Simulation summary

DFT (r2SCAN) gives Ba2ZnSbO6 (space group #225) (cell parameters taken from Ba2MgSbO6) an average nearest-neighbor distance of 2.184 Å and a mean distance d_avg of the 6 nearest atoms from the Zn site of 2.106 Å.
rev-vdW-DF2 predicts that Zn2SiGeSb4 (space group I-4) has a Γ-point frequency of the computational cell's topmost phonon branch of 311.5 cm^-1 and an enthalpy of mixing ΔH_mix from the I-42d end members ZnGeSb2 and ZnSiSb2 of 0.195 meV atom⁻¹.
DFT-LDA predicts that Ti5In (space group #123) has a calculated energy gap of 0.0 eV.
RPA@r2SCAN predicts that AgCdIrH6 (space group F-43m) has a ΔE_f of 0.1 eV/atom.
DFT (PBEsol) predicts that GaAl3P2As2 (space group #25) (pressurized to 3 GPa) has a cell volume per atom of 21 Å^3/atom.
hybrid DFT (HSE06) gives Ti2CSi (space group #44) a ΔE_f of -0.5 eV/atom.
DFT (r2SCAN) gives Ba2RuZnO6 (space group #225) (uniaxially strained by -2% along [111]) (remark: not the ground state) a lattice parameter along the a axis of 8.042 Å, a density ρ of 6.861 g/cm^3, an average nearest-neighbor distance of 2.119 Å, a shortest O–X distance (X in the first shell) of 1.924 Å, a d_max from O to its first coordination shell of 2.097 Å and an average Poisson strain of 0.518 %.
DFT (PBEsol) gives VW3N4 (space group #38) a N(E) within ~0.2 eV of E_F of 0.495 states/eV per atom, a Hill shear modulus of 218.5 GPa, a Hill-averaged Young's modulus of 552.9 GPa, a ν_H of 0.265, a polycrystalline longitudinal elastic wave velocity v_l of 6.953 km s⁻¹ and a transverse elastic wave velocity in the polycrystal of 3.930 km s⁻¹.